Computed values

When the (1 1 0) face of silver phosphate in #121 (top layer a half layer of Ag, then O, from the bulk band edges) is calculated with HSE, the CBM depth below vacuum is 5.55 eV.
We ran r²SCAN on the neutral point defect $\mathrm{V_{Al}}$ in Al$_{2}$SiS in #122 (Al-rich) and found that its E$_{f}$ is 2.35 eV.
We ran r²SCAN+U on a learned potential's paths on La migration by the vacancy mechanism in orthorhombic LaTiO3 in Pnma (charge: 3, path: the easiest that leads in all three directions) and found that its migration energy for three-dimensional diffusion is 2.81 eV.
When Ba$_{4}$RhSe in #12 is calculated with r²SCAN+rVV10, the magnetic moment at the Rh site is 0.07 Bohr magnetons.
When the (110) surface of Zn2SnGeAs4 in I-4 (ending in As over ZnGe, from the bulk band edges) is calculated with HSE, the ionization energy is 5.31 eV.
We ran r²SCAN+rVV10 on C$_{8}$H$_{6}$Cl$_{2}$O$_{4}$ in #62 and found that its formation energy is -0.32 eV/atom.
When the (211) surface of La3Se4 in I-43d (ending in half a plane of Se over Se and La) is calculated with r²SCAN+rVV10, the work function Φ is 3.47 eV.
We ran HSE on the $\mathrm{Mg_{Hf}}$–$\mathrm{Mg_{Hf}}$ complex in m-hafnium oxide (remark: the host may rearrange around Mg_Hf–Mg_Hf(0)) and found that its binding energy (positive means attraction) for $\mathrm{Mg_{Hf}}^{0}$ + $\mathrm{Mg_{Hf}}^{0}$ → ($\mathrm{Mg_{Hf}}$-$\mathrm{Mg_{Hf}}$)$^{0}$ is 0.76 eV.
When the point defect $\mathrm{V_{Ag}}$ in AGGS in #82 is calculated with r²SCAN with HSE06 band edges (remark: further charges may be stable), the no. of unpaired e⁻ (charge 0) is 1 and the no. of unpaired e⁻ (charge -1) is 0.00.
When the neutral point defect $\mathrm{V_{Sn}}$ in cubic antiperovskite Ba$_{3}$SnO (Sn-rich) is calculated with r²SCAN+rVV10, the E$_{f}$ is 3.67 eV.
When AlPoI in #14 is calculated with HSE, the calculated single-layer band gap is 3.26 eV.
We ran r²SCAN on the (1 0 0) face of AgGeNbO$_{5}$ in #15 (top layer O, then O and AgGeNbO, from the bulk band edges) and found that its ionization energy is 5.81 eV.
When the point defect $\mathrm{Dy_{Mg}}$ in MgGe$_{2}$O$_{5}$ in #2 (in the growth that favours it most) is calculated with r²SCAN with HSE06 band edges (remark: further charges may be stable), the energy of defect formation with the Fermi level at the gap centre is -0.16 eV.
We ran r²SCAN+rVV10 on the (001) surface of C7H3AgN2O6 in P21/c (ending in O over Ag) and found that its average surface stress (f$_{xx}$ + f$_{yy}$)/2 (positive in tension) is -0.2 N/m.
When the point defect $\mathrm{Ni_{Zr}}$ in La$_{4}$Zr$_{3}$O$_{12}$ in #1 (site 1a at 0.84 0.7 0.46) is calculated with r²SCAN with HSE06 band edges, the no. of unpaired e⁻ (charge +4) is 2, the no. of unpaired e⁻ (charge +3) is 1, the no. of unpaired e⁻ (charge +1) is 1, the no. of unpaired e⁻ (charge 0) is 0.00, the no. of unpaired e⁻ (charge -1) is 1 and the no. of unpaired e⁻ (charge -2) is 2.
We ran r²SCAN+rVV10 on the (1 0 0) face of Ba$_{4}$InP$_{4}$ in #137 (top layer Ba (out of BaP), then P (out of BaP) and Ba$_{2}$InP$_{2}$) and found that its average surface stress (f$_{xx}$ + f$_{yy}$)/2 (positive in tension) is 0.3 N/m.